First-principles data

## KTl3UO5 (Cm), N on O's site
the study of a defect in DD-RSH-CAM (on r2SCAN's structures) results
donor level below the CBM (DD-RSH-CAM): 2.25 eV
DD-RSH-CAM acceptor transition level of the defect relative to the valence band maximum: 1.46 eV
distance of the deepest charge transition level from the closer band edge, calculated with DD-RSH-CAM: 1.46 eV